First-principles data

Q: What does r2SCAN give for Ni5O19Sr10 (C2/m, #12)?
A: The calculated energy gap is 0.34 eV.

Q: What does r²SCAN+rVV10 give for the (-111) surface plane of AlO14P4V (P-1, #2) (remark: about 0.3 eV less on a face of like energy)?
A: The E_vac − E_VBM (semilocal DFT) is 10.13 eV and the electron affinity χ from a semilocal functional is 8.68 eV.

Task: estimate the r2SCAN result for C3In2N6 (P312, #149).
Answer: magnetic moment 0.00 μB/atom

Task: estimate the r2SCAN result for wurtzite-derived Zn2SbN3 (Cmc21).
Answer: electronic contribution to the dielectric constant from r2SCAN 7.36

Task: estimate the r2SCAN result for AlLiSbSe2SrYb (R-3m, #166).
Answer: heat of formation -1.48 eV/atom

Q: What does HSE06 give for BiO7TlY2 (C2, #5)?
A: The calculated energy gap is 2.24 eV.

Q: What does r2SCAN give for the (211) surface of IrBe4Al (F-43m) (remark: may be polar)?
A: The surface energy is 2.62 J/m².

Q: What does r²SCAN+rVV10 give for Ag2GeS2Te (Imm2, #44)?
A: The cell volume per atom is 24.8 Å3/atom.